Calculated properties

Crystal & Space group & Case & Functional & Remark & a_iso(¹⁷O) [MHz] & ¹⁷O anisotropic HFCC A_aniso (A∥ = A_iso + 2A_aniso) [MHz] & ¹⁷O quadrupolar coupling constant CQ [MHz] & Voronoi spin population of the atom [electrons] \\
\hline
hafnium zirconate & Pc & C-Y pair (C_O–Y_Hf), polar orthorhombic phase, Hf and Zr in alternate (001) planes, charge 0, spin 1/2, on the O site with 2 Hf and 2 Zr at a mean 2.19 Å, about C1 symmetry, nucleus: O with 2 Zr at 2.10 to 2.17 Å, 1 Hf at 2.18 Å and 1 Y at 2.23 Å, 2.89 Å from the atom with the most spin & DD-PBE0 on HSE06 geometries & this charge is never the stable one & -5.87 & -2.19 & -1.46 & 0.015 \\